reaction Ru(chd)(CO)3* → Ru(CO)3* + chd* on Ru(0001) precovered with 5.0 O per nm², 1.59 nm² cell, chd: 1,3-cyclohexadiene by harmonic transition-state theory on optB88-vdW//rev-vdW-DF2 (remark: the same calculation in rev-vdW-DF2 missed its lab check on clean surfaces' barriers; the path may rise further; any barrier to entering the layer is left out; only an estimate, as no saddle converged; may be too fast, as any rise to the separated fragments isn't counted) → log10(sr) at 300 °C, with sr the reactive sticking coefficient without blocking by the layer -5.5
reaction N2H4* → 2 NH2* on Mo(110) precovered with 1.7 PhEt per nm², 1.75 nm² cell, PhEt: ethylbenzene by harmonic transition-state theory on rev-vdW-DF2 (remark: this method missed its lab check on clean surfaces' barriers; the search may have missed a lower arrangement of the layer; any barrier to entering the layer is left out) → log10(sr) at 300 °C, with sr the reactive sticking coefficient without blocking by the layer 0.0
the reaction CO* → C* + O* on Al-terminated θ-CuAl2(001) precovered with 10.9 O per nm², 1.46 nm² cell by harmonic transition-state theory on r2SCAN+rVV10//rev-vdW-DF2 (remark: the same calculation in rev-vdW-DF2 missed its lab check on clean surfaces' barriers; the layer has a lower arrangement that the search missed; the saddle has no imaginary mode on a rigid slab; the surface itself rearranges; the layer rearranges into a higher form than its reference, and a lower one may exist; may include a further rebuilding of the surface; any barrier to entering the layer is left out; the saddle is mainly another motion than the bond's breaking) → log10(sr) at 300 °C, with sr the reactive sticking coefficient without blocking by the layer 0.0
reaction Rh(acac)(cod)* → Rh(acac)* + cod* on Rh(111) precovered with 10.2 Si per nm², 1.57 nm² cell, acac: acetylacetonate, cod: 1,5-cyclooctadiene by harmonic transition-state theory on rev-vdW-DF2 (remark: this method missed its lab check on clean surfaces' barriers; the barrier may be far too high, as the path may not begin at the reactant's lowest pose; the surface itself rearranges; only an estimate, as no saddle converged; may be too fast, as any rise to the separated fragments isn't counted) → log10 of the reactive sticking coefficient at 300 °C 0.0
elementary step AlH(CH3)2* → AlH(CH3)* + CH3* over the Al/Sc termination of Al3Sc(111) after deposition of 16.4 Al atoms per nm², lateral cell area: 1.16 nm² by harmonic transition-state theory on r2SCAN+rVV10//rev-vdW-DF2 (remark: the same calculation in rev-vdW-DF2 missed its lab check on clean surfaces' barriers; the surface itself rearranges; counts from the reactant's rearranged layer) → log10 of the reactive sticking coefficient at 300 °C 0.0
C2H2* dissociation to 2 CH* on Ir(111) pre-covered with 16.5 Si atoms/nm², lateral cell area: 1.03 nm² by harmonic transition-state theory on RPBE//rev-vdW-DF2 (remark: the layer has a lower arrangement that the search missed; the surface itself rearranges; the layer is metastable) → log10 of the reactive sticking coefficient at 300 °C 0.0
splitting of surface-bound SiH4 into surface-bound SiH3 and one hydrogen adatom on the Si termination of C54-TiSi2(111) precovered with CH3CH(CH3)O at an areal density of 4.4 nm⁻², lateral cell area: 1.36 nm² by harmonic transition-state theory on r2SCAN+rVV10//rev-vdW-DF2 (remark: the same calculation in rev-vdW-DF2 missed its lab check on clean surfaces' barriers; the layer has a lower arrangement that the search missed; the surface itself rearranges; counts from the reactant's rearranged layer; the top may be too high, as its layer is in a higher form than the reactant's; the search may have missed a lower arrangement of the layer) → log10(sr) at 300 °C, with sr the reactive sticking coefficient without blocking by the layer -8.0
reaction H2* → 2 H* on Si-terminated tetragonal MoSi2(112) precovered with 16.9 Si per nm², lateral cell area: 1.24 nm² by harmonic transition-state theory on r2SCAN+rVV10//rev-vdW-DF2 (remark: the same calculation in rev-vdW-DF2 missed its lab check on clean surfaces' barriers; the layer has a lower arrangement that the search missed; the surface itself rearranges; counts from the reactant's rearranged layer) → log10 of the reactive sticking coefficient at 300 °C -7.6